First-principles data

crystal; case; theory; remark; BE(Ti 2p3/2) relative to the Fermi edge with single-line experimental calibration [eV]
pristine C54 TiSi2(001); "surface Ti atom (bonded to 2 H and 8 Si, and to B of the adsorbate; 0.1 Å above the adsorbate-free surface's top heavy atom) beside reacted B2H6 (rearranged), coverage 0.64 per nm²"; PBEsol ΔSCF on r2SCAN+rVV10 geometries; "its lab check passed, but had no case like this; the thin slab distorts; the surface is metastable, as it has a lower form; its calibration, in a metal, may not carry over; other products may be lower"; 454.08
bare TiN(100); "surface Ti atom (bonded to 5 N, and to C of the adsorbate; 0.1 Å below the adsorbate-free surface's top heavy atom) beside intact adsorbed GaEt3, coverage 0.86 per nm²"; RPBE ΔSCF on r2SCAN+rVV10 geometries; "its lab check passed, but had no case like this; its calibration, in a metal, may not carry over"; 454.81